First-principles data

β-Si3N4(0001) with 6.0 F and 6.0 NH per nm², after replacing 2.0 N per nm² by 3 F each, 1.50 nm² cell by rev-vdW-DF2//r2SCAN+rVV10 (remark: a rebuilt layer, which a real surface needn't reach) -> ΔE_vac vs. the unmodified surface (referenced to the potential deep in the slab) 0.54 eV
hydroxylated β-Ga2O3(010), with 5.8 terminal OH and 5.8 bridging OH per nm², after adsorbing 4.4 HF per nm², 1.37 nm² cell by r2SCAN+rVV10 -> ΔE_vac vs. the unmodified surface (referenced to the potential deep in the slab) 0.10 eV
Si(111), with one Cl on each top Si atom, after adsorbing 6.9 Cl per nm², 1.15 nm² cell by rev-vdW-DF2//r2SCAN+rVV10 (remark: a rebuilt layer, which a real surface needn't reach; r2SCAN+rVV10 missed its lab check on level shifts) -> ΔE_vac vs. the unmodified surface (referenced to the potential deep in the slab) 0.26 eV
originally bare AlN(10-10) in which 4.3 N per nm² were replaced by 3 F apiece, in-plane supercell area: 0.93 nm2 by r2SCAN+rVV10 (remark: a rebuilt layer, which a real surface needn't reach) -> ΔE_vac vs. the unmodified surface (referenced to the potential deep in the slab) 2.15 eV